Calculations on the gas-phase dissociative electron attachment e⁻ + SiH2(nPr) → SiH2⁻ + nPr with r²SCAN-D4//ωB97X-D3(BJ) (remark: not checked against measurements) yield a thermochemical threshold at 0 K of 1.37 eV. With TASK, we obtain for interstitial H near the interface of amorphous Al2O3 on amorphous SiO2 (5.1 Å into the amorphous SiO2 from interface 1, bonded to 1 O at charge +1, bonded to 1 Si at charge -1) (remark: one site in one model; a metastable level in HSE06; its depth differs with its charge; the same calculation in HSE06 missed its lab check) a (+1/0) charge transition level above the a-Al₂O₃ VBM of 4.05 eV and a (0/-1) charge transition level above the a-Al₂O₃ VBM of 1.25 eV. With rev-vdW-DF2//r²SCAN+rVV10, we obtain for initially clean bixbyite Y₂O₃(111) with 3.1 O atoms per nm² each replaced by 2 Cl (in-plane supercell area: 1.94 nm2) (remark: a rebuilt layer, which a real surface needn't reach) a modification-induced vacuum level shift, measured against the potential deep inside the slab of 1.38 eV. With scalar-relativistic ωB97M-V, we obtain for a free pair of neutral indium and barium atoms (most stable electronic state found, E = 0 for the dissociated atoms) (remark: not checked against measurements) an interaction energy at a separation of 1.4 Å of 64.11 eV, an interaction energy at a separation of 1.5 Å of 45.29 eV, an interaction energy at a separation of 1.6 Å of 32.16 eV, an interaction energy at a separation of 1.8 Å of 16.32 eV, an interaction energy at a separation of 2 Å of 8.282 eV and an interaction energy at a separation of 2.2 Å of 4.150 eV. With DFT-r2SCAN, we obtain for an O atom (bonded to 3 In and 1 Ga; 2.98 Å from the defect) at an O vacancy (charge +2; the missing O was bonded to 3 In and 1 Ga; nearest metals In at 2.2 Å, In at 2.4 Å, Ga at 2.6 Å, In at 2.8 Å and In at 3.8 Å) in amorphous In-Ga-Zn oxide (In:Ga:Zn = 4:1:1) (remark: such values missed their lab check; a learned potential made the glass) a C_Q(¹⁷O) of 2.26 MHz and a η (EFG) of 0.25. With r²SCAN+rVV10, we obtain for a (001) superlattice of rock-salt SrO and BaO (3 and 1 cation planes in turn, stress-free, space group P4/mmm, pseudocubic axes a ≤ b) (remark: not checked against measurements) an a of 5.254 Å, a unit-cell edge length b of 5.254 Å, a lattice parameter c of 5.247 Å and a V/f.u. of 36.20 Å^3. With DFT-r2SCAN, we obtain for a Zn atom (neighbours O at 1.94, 2.00 and 2.03 Å; H at 1.67 Å; nearest metal Zn at 2.75 Å; 1.67 Å from the defect) at an O vacancy holding one H (charge +1; as H on metal; the missing O was bonded to 1 Ga and 3 Zn; nearest metals Zn at 1.8 Å, Zn at 1.9 Å, Zn at 2.3 Å, Ga at 2.8 Å and Zn at 3.3 Å) in a-In–Ga–Zn–O with cation ratio In:Ga:Zn = 1:3:6 (remark: not checked against measurements; a learned potential made the glass; without the cell's charged background, about 0.2 eV higher per unit of positive charge; with the core hole its sign may differ) a Zn 1s binding energy shift in the initial-state approximation, relative to the Zn mean in the pristine film of 0.81 eV and a Zn 1s binding energy shift in the initial-state approximation, relative to the same atom without the defect of 0.56 eV. Calculations on substitutional Mn on the Rh site at the 1/2⟨110⟩ edge dislocation in cubic rhodium metal (space group Fm3̄m) (1/2⟨110⟩(111) slip system, dislocation line along ⟨112⟩, one defect every 9.3 Å along the dislocation) with DFT-PBEsol yield a shortest interatomic distance to Mn in the bulk crystal of 2.65 Å, a Löwdin charge of Mn in the bulk of 0.50 e and a Hirshfeld μ(Mn), bulk site of 2.70 Bohr magnetons.